DFT results

[r2SCAN meta-GGA] NiAl3 (Pmmm), Co substituting for Ni, 1 in 8: cell length a = 2.788 Å, unit-cell parameter b = 3.635 Å, c-axis length = 5.406 Å, doped-site bond distance d_avg, averaged over the 12 nearest neighbours = 2.652 Å, change in average atomic volume = -0.408 %
[r²SCAN+D3(BJ)] HfTiS₃Se (P1̄), vanadium-on-Hf substitution (site 1 of 2), 1 in 4: cell length a = 3.515 Å, unit-cell parameter b = 6.085 Å, c-axis length = 12.23 Å, doped-site bond distance d_avg, averaged over the 6 nearest neighbours = 2.421 Å, change in average atomic volume = -3.014 %